{"compound": "Fe_Al at the 180° domain wall parallel to (11-20) in hexagonal wurtzite AlN", "system": "a-plane (armchair) inversion domain boundary, q = 0, one defect in every 107 Å² of boundary, no bowing during motion", "method": "r2SCAN+rVV10", "remark": "not checked against measurements", "barrier for the wall to step through the defect (easier direction) [eV]": 1.962, "barrier for the wall to step through the defect (harder direction) [eV]": 1.962, "highest overall climb for the wall to pass the defect (easier direction) [eV]": 2.130, "highest overall climb for the wall to pass the defect (harder direction) [eV]": 2.130, "barrier for the same area of wall without the defect [eV]": 2.042}
{"compound": "OH-terminated amorphous InGaZnO4 (6.9 OH nm⁻²)", "system": "reaction [C6H6N]* + MoO2Cl2 → Cl* + [C6H6N]MoO2Cl at a full inhibitor layer of aniline (bound by aniline + OH* → C6H6N* + H2O; 4.3 per nm²), less one molecule per cell,, cell footprint 1.16 nm², gas pressure set to 10 Pa", "method": "transition-state theory on optB88-vdW//r2SCAN+rVV10", "remark": "not checked against measurements; in the adsorbed product the ligand only bridges to the surface; one patch of a glass that a learned potential made; the slab has a lower form; with estimated vibrations", "Arrhenius activation energy of desorption of the gaseous product (400 °C) [eV]": 1.36, "log10 of the rate constant of desorption of the gaseous product in s⁻¹ (400 °C)": 7.8}
{"compound": "Si0.5Ge0.5(100)-(2×1):H (one H bonded to each dimer atom)", "system": "band of the Ge-H stretch of GeH bonded to Ge and two Si (one mode per cell) at the reacting site after the step Si-H* + Hf(NMe2)4 → Si-Hf(NMe2)3* + HNMe2, 1.2 nm² per periodic cell", "method": "r2SCAN+rVV10", "remark": "one random arrangement of the alloy; the product may have lower forms", "harmonic wavenumber [cm-1]": 2050, "anharmonic wavenumber (Morse estimate) [cm-1]": 1971, "harmonic wavenumber with D in place of H [cm-1]": 1459}
{"compound": "m-hafnia", "system": "As substituting for O, 3-fold Hf-coordinated O site, mean distance 2.08 Å, total magnetic moment 0 μB for q = +1 and 1 μB for q = 0", "method": "HSE", "remark": "it has rearranged away from the named sites; one charge is never the lowest (negative U)", "transition level above valence band (+1/0) [eV]": 3.63, "transition level below conduction band (+1/0) [eV]": 2.09}
{"compound": "excess Li atom in non-crystalline Ti42C17N41", "system": "inserted into the largest voids, then relaxed, average over sites", "method": "PBEsol on r2SCAN geometries", "remark": "the same calculation in r2SCAN missed its lab check; a learned potential made the glass; other atoms move most in some hops; single hops understate the barrier to diffusion", "barrier of the easiest single hop [eV]": 0.56, "solution energy at the easiest hop's saddle (against bulk Li) [eV]": -0.70}
{"compound": "tetragonal (P4mm) PbTiO3(001) sandwiched between RuO2-terminated SrRuO3(001) electrodes under short-circuit conditions", "system": "25 cation planes with PbO outermost, SrRuO3 (Pm-3m perovskite) strained to the film's in-plane cell, sharp-interface monodomain model", "method": "TASK on r2SCAN+rVV10 geometries", "remark": "the same calculation in HSE06 missed its lab check; carriers spilled into the film in r2SCAN+rVV10, so barriers and fields reflect a pinned band edge, not the interface", "electron barrier (interface that the polarization points away from) [eV]": 1.65, "electron barrier (interface that the polarization points toward) [eV]": 0.05, "hole barrier (interface that the polarization points away from) [eV]": 0.86, "hole barrier (interface that the polarization points toward) [eV]": 2.46}
{"compound": "bixbyite indium(III) oxide", "space_group": "#206", "system": "Sc substituting for In, charge +1, spin 1/2, on the In site with 6 O at a mean 2.19 Å, about C1 symmetry, nucleus: In with 6 O at 2.14 to 2.35 Å, 2.35 Å from the atom with the most spin, mean of 2 alike", "method": "HSE", "remark": "the isotropic part lacks core polarization", "isotropic ¹¹⁵In hyperfine coupling a [MHz]": -47.1, "axial ¹¹⁵In hyperfine coupling b (A∥ = a + 2b) [MHz]": 1.13}
{"compound": "3-layer stack of α-In2Se3 (fourfold side down) in AbBcA BcCaB CaAbC stacking", "system": "site letters run upward through the stack, cations lowercase and anions uppercase", "method": "DFT-LDA", "remark": "not checked against measurements; rough, as the gap is nearly or fully closed", "mean electrostatic potential at layer 2's atoms minus layer 1's (from the bottom) [mV]": -701.0, "mean electrostatic potential at layer 3's atoms minus layer 2's (from the bottom) [mV]": -670.2}
{"compound": "reaction Cu(acac)2* → Cu(acac)* + acac* on Al-terminated θ-CuAl2(001) precovered with 10.9 O per nm²", "system": "1.83 nm² cell, acac: acetylacetonate", "method": "r2SCAN+rVV10//rev-vdW-DF2", "remark": "this method puts whole depositions too far uphill; the surface itself rearranges; the layer rearranges into a lower form than its reference; an adsorbed state may be short-lived; it may split as it lands; a bond is so stretched that an adsorbate may be little more than its pieces; the layer rearranges into a higher form than its reference, and a lower one may exist; the layer has a lower arrangement that the search missed", "reaction energy (each species adsorbed separately) [eV]": -1.66}
{"compound": "Ge (Fd-3m) with P on 0.781% of the Ge sites (3.4×10²⁰ cm⁻³)", "system": "periodic array of neutral dopants, at the undoped r2SCAN lattice, no spin-orbit coupling, conduction band edge taken at L", "method": "LAK on r2SCAN geometries", "remark": "not checked against measurements", "shift of the valence band edge on doping (aligned at the host's cores) [eV]": -0.032, "spectral weight kept by the valence band edge [%]": 99, "share of the valence band edge on P [%]": 0.5, "shift of the conduction band edge on doping (aligned at the host's cores) [eV]": -0.061, "spectral weight kept by the conduction band edge [%]": 95, "share of the conduction band edge on P [%]": 2.0}
{"compound": "BN* dissociation to B* + N* over the Si-terminated C54-TiSi2(111) slab", "method": "harmonic transition-state theory on rev-vdW-DF2", "remark": "this method missed its lab check on barriers; the surface itself rearranges; the barrier may be too low, as DFT didn't follow the whole path", "log10 of the forward rate constant in s⁻¹ (200 °C)": -0.9, "log10 of the forward rate constant in s⁻¹ (300 °C)": 1.6, "log10 of the forward rate constant in s⁻¹ (400 °C)": 3.3, "log10 of the backward rate constant in s⁻¹ (300 °C, per site at unit coverages)": 0.8}
{"compound": "(100) surface of HfF4", "system": "ligand transfer F* + SOCl2 → Cl* + SOFCl, which hands Cl to a top Hf atom (originally bonded to 6 F), 1.52 nm² slab cell", "method": "r2SCAN+rVV10", "length of the new Cl-Hf bond in the product [Å]": 2.30}